Simulation summary

* protonolysis reaction AlCl₃(g) + CH₃OH(g) → Al(CH₃O)Cl₂(g) + HCl(g): collision-limit rate theory on ωB97M-V//ωB97X-D3(BJ) (remark: this method missed its lab check on rates; no saddle was found, and the real rate may be far lower; the pair may be trapped as a complex) log10 of an upper limit on the rate constant (cm³ molecule⁻¹ s⁻¹) at 100 °C in the high-pressure limit -11.5, log10 of an upper limit on the rate constant (cm³ molecule⁻¹ s⁻¹) at 200 °C in the high-pressure limit -11.1, log10 of an upper limit on the rate constant (cm³ molecule⁻¹ s⁻¹) at 300 °C in the high-pressure limit -10.8, log10 of an upper limit on the rate constant (cm³ molecule⁻¹ s⁻¹) at 400 °C in the high-pressure limit -10.6
* gas-phase abstraction pathway from InF₃ + SiH₃ to InF₂ + SiH₃F: collision theory for hard spheres 5 Å across (remark: not checked against measurements; no saddle was found, and the real rate may be far lower) log10 of an upper limit on the rate constant (cm³ molecule⁻¹ s⁻¹) at 100 °C in the high-pressure limit -9.4, log10 of an upper limit on the rate constant (cm³ molecule⁻¹ s⁻¹) at 200 °C in the high-pressure limit -9.3, log10 of an upper limit on the rate constant (cm³ molecule⁻¹ s⁻¹) at 300 °C in the high-pressure limit -9.3, log10 of an upper limit on the rate constant (cm³ molecule⁻¹ s⁻¹) at 400 °C in the high-pressure limit -9.2
* gas-phase oxidative addition Ir(MeCp) + SiH2Cl2 → IrH(SiHCl2)(MeCp): collision theory for hard spheres 5 Å across (remark: not checked against measurements; no saddle was found, and the real rate may be far lower; needs a change of spin, so may be far slower; may be far slower at low pressure) upper limit on log10 of the high-pressure limiting rate coefficient in cm³ molecule⁻¹ s⁻¹ for the singlet channel at 100 °C -9.6, upper limit on log10 of the high-pressure limiting rate coefficient in cm³ molecule⁻¹ s⁻¹ for the singlet channel at 200 °C -9.5, upper limit on log10 of the high-pressure limiting rate coefficient in cm³ molecule⁻¹ s⁻¹ for the singlet channel at 300 °C -9.5, upper limit on log10 of the high-pressure limiting rate coefficient in cm³ molecule⁻¹ s⁻¹ for the singlet channel at 400 °C -9.5
* gas-phase oxidative addition Ir(EtCp) + SiH2Cl2 → IrH(SiHCl2)(EtCp): collision theory for hard spheres 5 Å across (remark: not checked against measurements; no saddle was found, and the real rate may be far lower; needs a change of spin, so may be far slower; may be far slower at low pressure) upper limit on log10 of the high-pressure limiting rate coefficient in cm³ molecule⁻¹ s⁻¹ for the singlet channel at 100 °C -9.6, upper limit on log10 of the high-pressure limiting rate coefficient in cm³ molecule⁻¹ s⁻¹ for the singlet channel at 200 °C -9.5, upper limit on log10 of the high-pressure limiting rate coefficient in cm³ molecule⁻¹ s⁻¹ for the singlet channel at 300 °C -9.5, upper limit on log10 of the high-pressure limiting rate coefficient in cm³ molecule⁻¹ s⁻¹ for the singlet channel at 400 °C -9.5
* the gas-phase ligand exchange TiI4 + BH3 → TiHI3 + BH2I: collision-limit rate theory on ωB97M-V//ωB97X-D3(BJ) (remark: not checked against measurements; no saddle was found, and the real rate may be far lower) log10 of an upper limit on the rate constant (cm³ molecule⁻¹ s⁻¹) at 100 °C in the high-pressure limit -19.1, log10 of an upper limit on the rate constant (cm³ molecule⁻¹ s⁻¹) at 200 °C in the high-pressure limit -16.5, log10 of an upper limit on the rate constant (cm³ molecule⁻¹ s⁻¹) at 300 °C in the high-pressure limit -14.8, log10 of an upper limit on the rate constant (cm³ molecule⁻¹ s⁻¹) at 400 °C in the high-pressure limit -13.6
* insertion Al(CH₃)₂Cl(g) + SiCl₂(g) → Al(SiCl₂CH₃)(CH₃)Cl(g): collision theory for hard spheres 5 Å across (remark: not checked against measurements; no saddle was found, and the real rate may be far lower; may be far slower at low pressure) log10 of an upper limit on the rate constant (cm³ molecule⁻¹ s⁻¹) at 100 °C in the high-pressure limit -9.5, log10 of an upper limit on the rate constant (cm³ molecule⁻¹ s⁻¹) at 200 °C in the high-pressure limit -9.4, log10 of an upper limit on the rate constant (cm³ molecule⁻¹ s⁻¹) at 300 °C in the high-pressure limit -9.4, log10 of an upper limit on the rate constant (cm³ molecule⁻¹ s⁻¹) at 400 °C in the high-pressure limit -9.4
* the gas-phase oxidative addition Ni(PF3)3 + SiH2Cl2 → NiH(SiHCl2)(PF3)3: collision-limit rate theory on PW6B95-D3(BJ)//ωB97X-D3(BJ) (remark: the same calculation in ωB97M-V missed its lab check on rates; no saddle was found, and the real rate may be far lower; may be far slower at low pressure; the bond is only partly broken in the product) log10 of an upper limit on the rate constant (cm³ molecule⁻¹ s⁻¹) at 100 °C in the high-pressure limit -9.6, log10 of an upper limit on the rate constant (cm³ molecule⁻¹ s⁻¹) at 200 °C in the high-pressure limit -9.7, log10 of an upper limit on the rate constant (cm³ molecule⁻¹ s⁻¹) at 300 °C in the high-pressure limit -10.3, log10 of an upper limit on the rate constant (cm³ molecule⁻¹ s⁻¹) at 400 °C in the high-pressure limit -11.0
* the gas-phase ligand exchange HfI4 + AlCl3 → HfClI3 + AlCl2I: collision-limit rate theory on PW6B95-D3(BJ)//ωB97X-D3(BJ) (remark: not checked against measurements; no saddle was found, and the real rate may be far lower) log10 of an upper limit on the rate constant (cm³ molecule⁻¹ s⁻¹) at 100 °C in the high-pressure limit -9.7, log10 of an upper limit on the rate constant (cm³ molecule⁻¹ s⁻¹) at 200 °C in the high-pressure limit -9.6, log10 of an upper limit on the rate constant (cm³ molecule⁻¹ s⁻¹) at 300 °C in the high-pressure limit -9.6, log10 of an upper limit on the rate constant (cm³ molecule⁻¹ s⁻¹) at 400 °C in the high-pressure limit -9.6
* the gas-phase ligand exchange HfF4 + BH3 → HfHF3 + BH2F: collision-limit rate theory on PW6B95-D3(BJ)//ωB97X-D3(BJ) (remark: not checked against measurements; no saddle was found, and the real rate may be far lower) log10 of an upper limit on the rate constant (cm³ molecule⁻¹ s⁻¹) at 100 °C in the high-pressure limit -16.6, log10 of an upper limit on the rate constant (cm³ molecule⁻¹ s⁻¹) at 200 °C in the high-pressure limit -14.8, log10 of an upper limit on the rate constant (cm³ molecule⁻¹ s⁻¹) at 300 °C in the high-pressure limit -13.6, log10 of an upper limit on the rate constant (cm³ molecule⁻¹ s⁻¹) at 400 °C in the high-pressure limit -12.7
* gas-phase ligand exchange Sc(N(CH3)2)3 + AlH3 → ScH(N(CH3)2)2 + AlH2(N(CH3)2): collision-limit rate theory on PBE0-D3(BJ)//ωB97X-D3(BJ) (remark: not checked against measurements; no saddle was found, and the real rate may be far lower; the pair may be trapped as a complex) log10 of an upper limit on the rate constant (cm³ molecule⁻¹ s⁻¹) at 100 °C in the high-pressure limit -9.4, log10 of an upper limit on the rate constant (cm³ molecule⁻¹ s⁻¹) at 200 °C in the high-pressure limit -9.4, log10 of an upper limit on the rate constant (cm³ molecule⁻¹ s⁻¹) at 300 °C in the high-pressure limit -9.3, log10 of an upper limit on the rate constant (cm³ molecule⁻¹ s⁻¹) at 400 °C in the high-pressure limit -9.3
* gas-phase formation of CoCl(CO)₃ and Al(CH₂CHCH₂)(CH₃)₂ from Co(CH₂CHCH₂)(CO)₃ and Al(CH₃)₂Cl via ligand exchange: collision-limit rate theory on r²SCAN-D4//ωB97X-D3(BJ) (remark: not checked against measurements; no saddle was found, and the real rate may be far lower; needs a change of spin, so may be far slower) upper limit of log10 of the reaction rate constant in cm³ per molecule per second (S = 1 pathway, 100 °C, P → ∞) -28.1, upper limit of log10 of the reaction rate constant in cm³ per molecule per second (S = 1 pathway, 200 °C, P → ∞) -23.6, upper limit of log10 of the reaction rate constant in cm³ per molecule per second (S = 1 pathway, 300 °C, P → ∞) -20.7, upper limit of log10 of the reaction rate constant in cm³ per molecule per second (S = 1 pathway, 400 °C, P → ∞) -18.7
* insertion Nb(CH₃)₃Cl₂(g) + SiH₂(g) → Nb(SiH₂Cl)(CH₃)₃Cl(g): collision theory for hard spheres 5 Å across (remark: not checked against measurements; no saddle was found, and the real rate may be far lower; may be far slower at low pressure) log10 of an upper limit on the rate constant (cm³ molecule⁻¹ s⁻¹) at 100 °C in the high-pressure limit -9.4, log10 of an upper limit on the rate constant (cm³ molecule⁻¹ s⁻¹) at 200 °C in the high-pressure limit -9.3, log10 of an upper limit on the rate constant (cm³ molecule⁻¹ s⁻¹) at 300 °C in the high-pressure limit -9.3, log10 of an upper limit on the rate constant (cm³ molecule⁻¹ s⁻¹) at 400 °C in the high-pressure limit -9.2
* the gas-phase ligand exchange TaF5 + TiCl4 → TaClF4 + TiCl3F: collision-limit rate theory on CCSD(T)//ωB97X-D3(BJ) (remark: not checked against measurements; no saddle was found, and the real rate may be far lower) log10 of an upper limit on the rate constant (cm³ molecule⁻¹ s⁻¹) at 100 °C in the high-pressure limit -10.9, log10 of an upper limit on the rate constant (cm³ molecule⁻¹ s⁻¹) at 200 °C in the high-pressure limit -10.4, log10 of an upper limit on the rate constant (cm³ molecule⁻¹ s⁻¹) at 300 °C in the high-pressure limit -10.1, log10 of an upper limit on the rate constant (cm³ molecule⁻¹ s⁻¹) at 400 °C in the high-pressure limit -9.9
* insertion RhCl(PF₃)₂(g) + SiF₂(g) → Rh(SiClF₂)(PF₃)₂(g): collision theory for hard spheres 5 Å across (remark: not checked against measurements; no saddle was found, and the real rate may be far lower; may be far slower at low pressure) log10 of an upper limit on the rate constant (cm³ molecule⁻¹ s⁻¹) at 100 °C in the high-pressure limit -9.5, log10 of an upper limit on the rate constant (cm³ molecule⁻¹ s⁻¹) at 200 °C in the high-pressure limit -9.5, log10 of an upper limit on the rate constant (cm³ molecule⁻¹ s⁻¹) at 300 °C in the high-pressure limit -9.4, log10 of an upper limit on the rate constant (cm³ molecule⁻¹ s⁻¹) at 400 °C in the high-pressure limit -9.4
* oxidative addition RhCl(CO)(g) + SiH₄(g) → RhH(SiH₃)Cl(CO)(g): collision theory for hard spheres 5 Å across (remark: not checked against measurements; no saddle was found, and the real rate may be far lower; one step's saddle wasn't found in DFT; needs a change of spin, so may be far slower; may be far slower at low pressure) upper limit on log10 of the high-pressure limiting rate coefficient in cm³ molecule⁻¹ s⁻¹ for the singlet channel at 100 °C -9.4, upper limit on log10 of the high-pressure limiting rate coefficient in cm³ molecule⁻¹ s⁻¹ for the singlet channel at 200 °C -9.3, upper limit on log10 of the high-pressure limiting rate coefficient in cm³ molecule⁻¹ s⁻¹ for the singlet channel at 300 °C -9.3, upper limit on log10 of the high-pressure limiting rate coefficient in cm³ molecule⁻¹ s⁻¹ for the singlet channel at 400 °C -9.2
* insertion CoCl₂(g) + SiH₂(g) → Co(SiH₂Cl)Cl(g): collision theory for hard spheres 5 Å across (remark: not checked against measurements; no saddle was found, and the real rate may be far lower; may be far slower at low pressure) log10 of an upper limit on the rate constant (cm³ molecule⁻¹ s⁻¹) at 100 °C in the high-pressure limit -9.4, log10 of an upper limit on the rate constant (cm³ molecule⁻¹ s⁻¹) at 200 °C in the high-pressure limit -9.3, log10 of an upper limit on the rate constant (cm³ molecule⁻¹ s⁻¹) at 300 °C in the high-pressure limit -9.3, log10 of an upper limit on the rate constant (cm³ molecule⁻¹ s⁻¹) at 400 °C in the high-pressure limit -9.2
* the gas-phase insertion ScCl3 + SiCl2 → Sc(SiCl3)Cl2: collision-limit rate theory on CCSD(T)//ωB97X-D3(BJ) (remark: the same calculation in ωB97M-V missed its lab check on rates; no saddle was found, and the real rate may be far lower; may be far slower at low pressure) log10 of an upper limit on the rate constant (cm³ molecule⁻¹ s⁻¹) at 100 °C in the high-pressure limit -9.5, log10 of an upper limit on the rate constant (cm³ molecule⁻¹ s⁻¹) at 200 °C in the high-pressure limit -9.5, log10 of an upper limit on the rate constant (cm³ molecule⁻¹ s⁻¹) at 300 °C in the high-pressure limit -9.5, log10 of an upper limit on the rate constant (cm³ molecule⁻¹ s⁻¹) at 400 °C in the high-pressure limit -9.4
* gas-phase formation of TaClF₄ and Al(CH₃)₂F from TaF₅ and Al(CH₃)₂Cl via ligand exchange: collision-limit rate theory on CCSD(T)//ωB97X-D3(BJ) (remark: not checked against measurements; no saddle was found, and the real rate may be far lower; the pair may be trapped as a complex) log10 of an upper limit on the rate constant (cm³ molecule⁻¹ s⁻¹) at 100 °C in the high-pressure limit -10.1, log10 of an upper limit on the rate constant (cm³ molecule⁻¹ s⁻¹) at 200 °C in the high-pressure limit -9.9, log10 of an upper limit on the rate constant (cm³ molecule⁻¹ s⁻¹) at 300 °C in the high-pressure limit -9.8, log10 of an upper limit on the rate constant (cm³ molecule⁻¹ s⁻¹) at 400 °C in the high-pressure limit -9.7
* gas-phase reaction Hf(CH3O)3Cp + Si(O)(OSiH3)2 → Hf(OSi(OSiH3)2(cyclo[CHCHCHCHCH]))(CH3O)3, second reactant: a molecular model of a silanone, which is an Si=O; surface modeled: silica: collision theory for hard spheres 5 Å across (remark: not checked against measurements; no saddle was found, and the real rate may be far lower) log10 of an upper limit on the rate constant (cm³ molecule⁻¹ s⁻¹) at 100 °C in the high-pressure limit -9.7, log10 of an upper limit on the rate constant (cm³ molecule⁻¹ s⁻¹) at 200 °C in the high-pressure limit -9.6, log10 of an upper limit on the rate constant (cm³ molecule⁻¹ s⁻¹) at 300 °C in the high-pressure limit -9.6, log10 of an upper limit on the rate constant (cm³ molecule⁻¹ s⁻¹) at 400 °C in the high-pressure limit -9.5
* the gas-phase oxidative addition Ir(EtCp) + HI → IrH(EtCp)I: collision theory for hard spheres 5 Å across (remark: not checked against measurements; no saddle was found, and the real rate may be far lower; needs a change of spin, so may be far slower; may be far slower at low pressure) upper limit on log10 of the high-pressure limiting rate coefficient in cm³ molecule⁻¹ s⁻¹ for the singlet channel at 100 °C -9.6, upper limit on log10 of the high-pressure limiting rate coefficient in cm³ molecule⁻¹ s⁻¹ for the singlet channel at 200 °C -9.6, upper limit on log10 of the high-pressure limiting rate coefficient in cm³ molecule⁻¹ s⁻¹ for the singlet channel at 300 °C -9.5, upper limit on log10 of the high-pressure limiting rate coefficient in cm³ molecule⁻¹ s⁻¹ for the singlet channel at 400 °C -9.5
* insertion Ga(CH₃)₃(g) + SiH₂(g) → Ga(SiH₂CH₃)(CH₃)₂(g): collision theory for hard spheres 5 Å across (remark: not checked against measurements; no saddle was found, and the real rate may be far lower; may be far slower at low pressure) log10 of an upper limit on the rate constant (cm³ molecule⁻¹ s⁻¹) at 100 °C in the high-pressure limit -9.3, log10 of an upper limit on the rate constant (cm³ molecule⁻¹ s⁻¹) at 200 °C in the high-pressure limit -9.3, log10 of an upper limit on the rate constant (cm³ molecule⁻¹ s⁻¹) at 300 °C in the high-pressure limit -9.3, log10 of an upper limit on the rate constant (cm³ molecule⁻¹ s⁻¹) at 400 °C in the high-pressure limit -9.2
* the gas-phase reaction Al(CH3CH(CH3)O)(CH3)2 + Si(OCH3)(OSiH3)3 → Al(CH3O)(CH3)2 + Si(OSiH3)3(OCH(CH3)2), second reactant: a molecular model of a methoxy group; surface modeled: silica: collision-limit rate theory on PBE0-D3(BJ)//ωB97X-D3(BJ) (remark: not checked against measurements; no saddle was found, and the real rate may be far lower; the pair has a much lower bound form, so the molecule may stay on the site instead) log10 of an upper limit on the rate constant (cm³ molecule⁻¹ s⁻¹) at 100 °C in the high-pressure limit -10.3, log10 of an upper limit on the rate constant (cm³ molecule⁻¹ s⁻¹) at 200 °C in the high-pressure limit -10.3, log10 of an upper limit on the rate constant (cm³ molecule⁻¹ s⁻¹) at 300 °C in the high-pressure limit -10.3, log10 of an upper limit on the rate constant (cm³ molecule⁻¹ s⁻¹) at 400 °C in the high-pressure limit -10.3
* gas-phase formation of MoHCl₃ and AlH₂Cl from MoCl₄ and AlH₃ via ligand exchange: collision theory for hard spheres 5 Å across (remark: not checked against measurements; no saddle was found, and the real rate may be far lower) log10 of an upper limit on the rate constant (cm³ molecule⁻¹ s⁻¹) at 100 °C in the high-pressure limit -9.4, log10 of an upper limit on the rate constant (cm³ molecule⁻¹ s⁻¹) at 200 °C in the high-pressure limit -9.3, log10 of an upper limit on the rate constant (cm³ molecule⁻¹ s⁻¹) at 300 °C in the high-pressure limit -9.3, log10 of an upper limit on the rate constant (cm³ molecule⁻¹ s⁻¹) at 400 °C in the high-pressure limit -9.2
* the gas-phase protolysis HfF4 + CH3OH → Hf(CH3O)F3 + HF: collision-limit rate theory on r²SCAN-D4//ωB97X-D3(BJ) (remark: the same calculation in ωB97M-V missed its lab check on rates; no saddle was found, and the real rate may be far lower) log10 of an upper limit on the rate constant (cm³ molecule⁻¹ s⁻¹) at 100 °C in the high-pressure limit -14.3, log10 of an upper limit on the rate constant (cm³ molecule⁻¹ s⁻¹) at 200 °C in the high-pressure limit -13.3, log10 of an upper limit on the rate constant (cm³ molecule⁻¹ s⁻¹) at 300 °C in the high-pressure limit -12.7, log10 of an upper limit on the rate constant (cm³ molecule⁻¹ s⁻¹) at 400 °C in the high-pressure limit -12.2
* insertion InCl₃(g) + SiF₂(g) → In(SiClF₂)Cl₂(g): collision theory for hard spheres 5 Å across (remark: not checked against measurements; no saddle was found, and the real rate may be far lower; may be far slower at low pressure) log10 of an upper limit on the rate constant (cm³ molecule⁻¹ s⁻¹) at 100 °C in the high-pressure limit -9.5, log10 of an upper limit on the rate constant (cm³ molecule⁻¹ s⁻¹) at 200 °C in the high-pressure limit -9.5, log10 of an upper limit on the rate constant (cm³ molecule⁻¹ s⁻¹) at 300 °C in the high-pressure limit -9.4, log10 of an upper limit on the rate constant (cm³ molecule⁻¹ s⁻¹) at 400 °C in the high-pressure limit -9.4
* gas-phase formation of Al(CH₃)₂I and AlClI₂ from Al(CH₃)₂Cl and AlI₃ via ligand exchange: collision-limit rate theory on CCSD(T)//ωB97X-D3(BJ) (remark: not checked against measurements; no saddle was found, and the real rate may be far lower) log10 of an upper limit on the rate constant (cm³ molecule⁻¹ s⁻¹) at 100 °C in the high-pressure limit -9.8, log10 of an upper limit on the rate constant (cm³ molecule⁻¹ s⁻¹) at 200 °C in the high-pressure limit -9.7, log10 of an upper limit on the rate constant (cm³ molecule⁻¹ s⁻¹) at 300 °C in the high-pressure limit -9.7, log10 of an upper limit on the rate constant (cm³ molecule⁻¹ s⁻¹) at 400 °C in the high-pressure limit -9.6
* protonolysis reaction RhCl₃(g) + CH₃OH(g) → Rh(CH₃O)Cl₂(g) + HCl(g): collision-limit rate theory on PW6B95-D3(BJ)//ωB97X-D3(BJ) (remark: the same calculation in ωB97M-V missed its lab check on rates; no saddle was found, and the real rate may be far lower; a ground state's spin is unsure) log10 of an upper limit on the rate constant (cm³ molecule⁻¹ s⁻¹) at 100 °C in the high-pressure limit -12.6, log10 of an upper limit on the rate constant (cm³ molecule⁻¹ s⁻¹) at 200 °C in the high-pressure limit -12.0, log10 of an upper limit on the rate constant (cm³ molecule⁻¹ s⁻¹) at 300 °C in the high-pressure limit -11.6, log10 of an upper limit on the rate constant (cm³ molecule⁻¹ s⁻¹) at 400 °C in the high-pressure limit -11.4
* gas-phase formation of AlHF₂ and BH₂F from AlF₃ and BH₃ via ligand exchange: collision-limit rate theory on r²SCAN-D4//ωB97X-D3(BJ) (remark: not checked against measurements; no saddle was found, and the real rate may be far lower) log10 of an upper limit on the rate constant (cm³ molecule⁻¹ s⁻¹) at 100 °C in the high-pressure limit -10.6, log10 of an upper limit on the rate constant (cm³ molecule⁻¹ s⁻¹) at 200 °C in the high-pressure limit -10.1, log10 of an upper limit on the rate constant (cm³ molecule⁻¹ s⁻¹) at 300 °C in the high-pressure limit -9.8, log10 of an upper limit on the rate constant (cm³ molecule⁻¹ s⁻¹) at 400 °C in the high-pressure limit -9.6
* protonolysis reaction RhCl₃(g) + HI(g) → RhCl₂I(g) + HCl(g): collision theory for hard spheres 5 Å across (remark: not checked against measurements; no saddle was found, and the real rate may be far lower; needs a change of spin, so may be far slower) upper limit of log10 of the reaction rate constant in cm³ per molecule per second (S = 1 pathway, 100 °C, P → ∞) -9.6, upper limit of log10 of the reaction rate constant in cm³ per molecule per second (S = 1 pathway, 200 °C, P → ∞) -9.6, upper limit of log10 of the reaction rate constant in cm³ per molecule per second (S = 1 pathway, 300 °C, P → ∞) -9.5, upper limit of log10 of the reaction rate constant in cm³ per molecule per second (S = 1 pathway, 400 °C, P → ∞) -9.5
* protonolysis reaction MoO₂F₂(g) + HCOOH(g) → MoO₂(HCOO)F(g) + HF(g): collision-limit rate theory on PW6B95-D3(BJ)//ωB97X-D3(BJ) (remark: the same calculation in ωB97M-V missed its lab check on rates; no saddle was found, and the real rate may be far lower; a second search found a slower path, over a saddle) log10 of an upper limit on the rate constant (cm³ molecule⁻¹ s⁻¹) at 100 °C in the high-pressure limit -13.0, log10 of an upper limit on the rate constant (cm³ molecule⁻¹ s⁻¹) at 200 °C in the high-pressure limit -12.5, log10 of an upper limit on the rate constant (cm³ molecule⁻¹ s⁻¹) at 300 °C in the high-pressure limit -12.1, log10 of an upper limit on the rate constant (cm³ molecule⁻¹ s⁻¹) at 400 °C in the high-pressure limit -11.9
* the gas-phase protolysis GaF3 + CH3OH → Ga(CH3O)F2 + HF: collision-limit rate theory on CCSD(T)//ωB97X-D3(BJ) (remark: the same calculation in ωB97M-V missed its lab check on rates; no saddle was found, and the real rate may be far lower; the pair may be trapped as a complex) log10 of an upper limit on the rate constant (cm³ molecule⁻¹ s⁻¹) at 100 °C in the high-pressure limit -11.1, log10 of an upper limit on the rate constant (cm³ molecule⁻¹ s⁻¹) at 200 °C in the high-pressure limit -10.7, log10 of an upper limit on the rate constant (cm³ molecule⁻¹ s⁻¹) at 300 °C in the high-pressure limit -10.4, log10 of an upper limit on the rate constant (cm³ molecule⁻¹ s⁻¹) at 400 °C in the high-pressure limit -10.3
* insertion ZrCl₄(g) + SiCl₂(g) → Zr(SiCl₃)Cl₃(g): collision-limit rate theory on PBE0-D3(BJ)//ωB97X-D3(BJ) (remark: the same calculation in ωB97M-V missed its lab check on rates; no saddle was found, and the real rate may be far lower; may be far slower at low pressure; the bond is only partly broken in the product) log10 of an upper limit on the rate constant (cm³ molecule⁻¹ s⁻¹) at 100 °C in the high-pressure limit -9.6, log10 of an upper limit on the rate constant (cm³ molecule⁻¹ s⁻¹) at 200 °C in the high-pressure limit -9.5, log10 of an upper limit on the rate constant (cm³ molecule⁻¹ s⁻¹) at 300 °C in the high-pressure limit -9.7, log10 of an upper limit on the rate constant (cm³ molecule⁻¹ s⁻¹) at 400 °C in the high-pressure limit -10.0